Computed values

Formula	Space group	Case	Functional	Lowest Γ-point phonon frequency excluding acoustic modes (imaginary reported as negative) [cm-1]
Hf2S2SeTe	Imm2	-	PET-MAD-S 1.6 (machine-learned potential)	53.46
AgGa3Sr	I4mm	-	DFT-PBEsol	71.41
As3B5GaN3	Cm	-	PET-OMAD-S (machine-learned potential)	51.42
Mg5RhAg	P4/mmm	-	PET-OMAD-S (machine-learned potential)	85.66
CrPt6Cu	Fm-3m	-	PET-OMat-S (machine-learned potential)	64.49
Al2Cu3Zn	P4/mmm	-	PET-MAD-S 1.6 (machine-learned potential)	117.4
Au4Ta7V	I4mm	-	PET-OMat-S (machine-learned potential)	51.09
Ta2Ag	Fmmm	-	DFT-PBEsol	73.35
Ta3FePd	Cmme	-	MACE-MPA-0 (machine-learned potential)	45.87
AgCuNb4W2	R-3m	-	DFT-PBEsol	85.98
Hf4In3Zn	I4/mmm	-	PET-OMat-S (machine-learned potential)	76.95
CdHgSTe	P3m1	+0.5% biaxial strain in the (11-20) plane	DFT (LDA)	23.75